[r2SCAN+rVV10] HCOOH/aminated m-HfO2(001) (3.8 μ-NH2 and 3.8 μ-OH per nm²), adsorbed as the whole molecule, 0.95 per square nanometre (remark: the surface is metastable, as it has a lower form; at best metastable, as a reacted form is lower in r2SCAN+rVV10): min. d(O–Hf), adsorbate O to surface Hf = 2.38 Å, shortest hydrogen-to-acceptor distance, O-H···O, with the H from the adsorbate = 1.57 Å, largest adsorption-induced change in O-H bond length = 0.057 Å, largest adsorption-induced change in C-O bond length = -0.043 Å, largest adsorption-induced change in C-H bond length = -0.003 Å